First-principles data

YBi3Cl12 (Im-3m) | PBE (remark: doubtful: it includes the strain energy of another functional's geometry) | E_form -1.29 eV/atom
monoclinic Cu4Bi3SbS8 (Pm, No. 6) | PBEsol | E_form -0.32 eV/atom
δ-hafnium mononitride | r2SCAN | E_form -1.99 eV/atom [experiment: formation enthalpy -1.936 eV/atom (cubic, 298 K)]
LiTi2O4 (Imm2) | MACE-MPA-0 (machine-learned potential) | E_form -2.95 eV/atom
monoclinic ordered Ta1.5Nb1.5CN2 (C2, No. 5) | PBE | E_form -0.89 eV/atom
cubic Pt7Au (Fm-3m, No. 225) | LDA | E_form 0.03 eV/atom
tetragonal Mn2As (P4/nmm) | SevenNet-l3i5 (machine-learned potential) | E_form -0.22 eV/atom
triclinic HfSn3Ge2Si2O16 (P1, No. 1) | PBEsol | E_form -2.06 eV/atom
trigonal CaMn2PAs (P3m1, No. 156) | r2SCAN (remark: doubtful: it includes the strain energy of another functional's geometry) | E_form -0.61 eV/atom
Ge5Si4C3 (Cm) | LDA (remark: doubtful: it includes the strain energy of another functional's geometry) | E_form 0.33 eV/atom
CaBe2Ge2 (P4/nmm) | PBE (remark: doubtful: it includes the strain energy of another functional's geometry) | E_form -0.28 eV/atom
tetragonal WGeSi (I4mm, No. 107) | PBE | E_form -0.10 eV/atom